First-principles data

monoclinic Sr<sub>3</sub>Ni<sub>2</sub>In<sub>3</sub> [C2/m, No. 12] by r2SCAN → interband part of Im ε(ω) at a photon energy of 0.5 eV 74, interband part of Im ε(ω) at a photon energy of 0.75 eV 42, interband part of Im ε(ω) at a photon energy of 1 eV 26, interband part of Im ε(ω) at a photon energy of 1.25 eV 20, interband part of Im ε(ω) at a photon energy of 1.5 eV 16, interband part of Im ε(ω) at a photon energy of 2 eV 12
tetragonal WPt<sub>6</sub>Cu [P4/mmm, No. 123] by r2SCAN → interband part of Im ε(ω) at a photon energy of 3 eV 21, interband part of Im ε(ω) at a photon energy of 5 eV 6.9
hexagonal BaSrPt<sub>8</sub>B<sub>2</sub> [P6/mmm, No. 191] by r2SCAN → interband part of Im ε(ω) at a photon energy of 0.5 eV 35, interband part of Im ε(ω) at a photon energy of 0.75 eV 34, interband part of Im ε(ω) at a photon energy of 1 eV 31, interband part of Im ε(ω) at a photon energy of 1.25 eV 31, interband part of Im ε(ω) at a photon energy of 1.5 eV 33, interband part of Im ε(ω) at a photon energy of 2 eV 21
Hf4TiC5 [I4/m] by r2SCAN → interband part of Im ε(ω) at a photon energy of 3 eV 12, interband part of Im ε(ω) at a photon energy of 5 eV 8.4